{"compound": "GeSb₂SeTe₃", "space_group": "R3m, rhombohedral", "system": "neutral Liᵢ center, 28-atom cell, from the pure elements", "method": "DFT (PBE)", "remark": "doubtful: it includes the strain energy of another functional's geometry", "defect formation energy [eV]": -0.51}
{"compound": "HfSeS", "space_group": "Cm, monoclinic", "system": "sheet, 1 layer", "method": "r²SCAN+D3(BJ)", "mean distance to the nearest neighbour [Å]": 2.576, "height between the outermost atoms [Å]": 3.178, "lattice constant a [Å]": 6.384, "lattice constant b [Å]": 11.06}
{"compound": "CdHgZn6Se8", "space_group": "Cm", "method": "DFT (PBE)", "mean distance from Cd to its 4 nearest neighbours [Å]": 2.636, "mean distance from Hg to its 4 nearest neighbours [Å]": 2.659}
{"compound": "BiScInSbTe₆", "system": "sheet", "method": "DFT (PBE)", "energy of mixing from BiIn2SbTe6 and BiSc2SbTe6 as such sheets [meV/atom]": 2.945}